DFT results

MgTiWO6 (space group P3)
functional: DFT (r2SCAN)
formation energy: -2.76 eV per atom

Cu3NiO4 (space group P-1)
functional: r2SCAN+U
formation energy: -0.92 eV per atom